Calculated properties

orthorhombic perovskite YGaO$_3$, no spin / r2SCAN+U / density: 6.25 g/cm³
SrMnSnS4 (Fdd2) / r2SCAN+rVV10 / density: 3.70 g/cm³ / energy above the lowest-energy combination of other phases: 20 meV/atom / atomisation energy per atom: 4.28 eV per atom
Mn2 O8 Sn3 (#12) / r2SCAN / density: 5.87 g/cm³ / energy above the lowest-energy combination of other phases: 84 meV/atom / atomisation energy per atom: 4.81 eV per atom
chalcopyrite BeSnP$_2$ / r2SCAN+rVV10 / density: 4.00 g/cm³ / energy above the lowest-energy combination of other phases: 0 meV/atom / atomisation energy per atom: 3.91 eV per atom
Ga5 Ti4 Zn1 (#83) / r2SCAN / density: 6.56 g/cm³ / energy above the lowest-energy combination of other phases: 12 meV/atom / atomisation energy per atom: 3.92 eV per atom / Fermi-level density of states: 0.48 per eV per atom
Ge2 Si1 Sn1 (#122) / r2SCAN / density: 4.92 g/cm³ / energy above the lowest-energy combination of other phases: 38 meV/atom / atomisation energy per atom: 3.88 eV per atom
Ga1 Mo1 O4 (#109) / r2SCAN+U / density: 5.99 g/cm³ / energy above the lowest-energy combination of other phases: 20 meV/atom
LiMn(CO3)2 (P-1) / r2SCAN / density: 3.26 g/cm³ / energy above the lowest-energy combination of other phases: -14 meV/atom / atomisation energy per atom: 5.48 eV per atom
Ca4 O10 Ti3 (#61) / r2SCAN+U / density: 3.87 g/cm³ / energy above the lowest-energy combination of other phases: 6 meV/atom
Li5 Mn3 O10 Ti2 (#2) / r2SCAN+U / density: 4.01 g/cm³ / energy above the lowest-energy combination of other phases: 24 meV/atom
Sr2Bi (I4/mmm) / rev-vdW-DF2 / density: 5.53 g/cm³ / energy above the lowest-energy combination of other phases: 15 meV/atom / Fermi-level density of states: 0.31 per eV per atom [experiment: density = 5.75 g/cm³ (La2Sb type, X-ray diffraction)]
Li4 Ni3 O16 Sb2 Sn3 (#8) / r2SCAN+U / density: 5.72 g/cm³ / energy above the lowest-energy combination of other phases: 31 meV/atom
Ge1 O4 Ti1 (#65) / r2SCAN / density: 5.17 g/cm³ / energy above the lowest-energy combination of other phases: 15 meV/atom / atomisation energy per atom: 5.88 eV per atom
Li6 N4 Os1 (#137) / PBEsol / density: 4.52 g/cm³ / energy above the lowest-energy combination of other phases: -38 meV/atom / Fermi-level density of states: 0.15 per eV per atom
Mn2Pd7Sn3 (I4/mmm) / r2SCAN / density: 10.32 g/cm³ / energy above the lowest-energy combination of other phases: 19 meV/atom / atomisation energy per atom: 4.26 eV per atom / Fermi-level density of states: 0.38 per eV per atom
Sr2In7 (P-3m1) / r2SCAN / density: 6.37 g/cm³ / energy above the lowest-energy combination of other phases: 17 meV/atom / atomisation energy per atom: 2.69 eV per atom / Fermi-level density of states: 0.43 per eV per atom